crystal	system	method	remark	result
the reaction NH3* + Cl* → NH2* + HCl* on Si-terminated C49-TiSi2(021) (axes a < c < b)	-	rev-vdW-DF2	-	N-H distance in the transition state (breaking bond) 1.58 Å; H-Cl distance in the transition state (forming bond) 1.41 Å; magnitude of the transition state's imaginary frequency (rigid slab) 200 cm-1; net Bader charge on the adsorbate in the transition state -0.75 e; zero-point correction to the forward barrier -0.17 eV
isolated slab with 6 metal-atom layers built from bulk ferroelectric Pca21 ZrO$_{2}$ in the (010) orientation	polar axis c, with 2 × (O replaced by 2 F) on each face per 27 Å² cell	r²SCAN+rVV10	not checked against measurements	energy of the crystal that it was cut from relative to the bulk monoclinic (P21/c) phase 34.8 meV per cation
α-AlF$_{3}$(01$\bar{1}$2) (CN = 5 site)	reaction Al* + 3 F* + Hacac(g) → Al vacancy + AlF2(acac)(g) + HF(g) at a top Al atom (originally bonded to 5 F), 1.92 nm² cell	HSE06-D3(BJ)//r²SCAN+rVV10	r2SCAN+rVV10 missed its lab check on which materials etch	overall reaction energy per atom removed 4.04 eV
indium zinc oxide (amorphous, 1 In per 3 Zn)	Zn atom (bonded to 5 O; 3.76 Å from the defect) at an O vacancy (charge +2; the missing O was bonded to 2 In and 2 Zn; nearest metals In at 1.6 Å, Zn at 2.8 Å, In at 2.8 Å, Zn at 3.2 Å and Zn at 3.2 Å)	LAK on r²SCAN geometries	such values missed their lab check; a learned potential made the glass; includes a lasting rearrangement of the glass	quadrupole coupling C_Q of ⁶⁷Zn 17.8 MHz